1. Ti2GaN MAX phase: r²SCAN, quasi-harmonic to first order axial thermal expansivity (1/c)(dc/dT) at 300 K from the r2SCAN meta-GGA 6.5 ppm/°C
2. hexagonal Sc2GeN (space group P63/mmc, hexagonal): r²SCAN+rVV10, quasi-harmonic to first order axial thermal expansivity (1/c)(dc/dT) at 300 K from the r2SCAN meta-GGA 5.5 ppm/°C
3. orthorhombic Y2GeP (space group Cmcm, orthorhombic): r²SCAN, quasi-harmonic to first order axial thermal expansivity (1/c)(dc/dT) at 300 K from the r2SCAN meta-GGA 16.7 ppm/°C
4. tetragonal CaMgSi (space group P4/nmm, tetragonal): r²SCAN, quasi-harmonic to first order axial thermal expansivity (1/c)(dc/dT) at 300 K from the r2SCAN meta-GGA 12.6 ppm/°C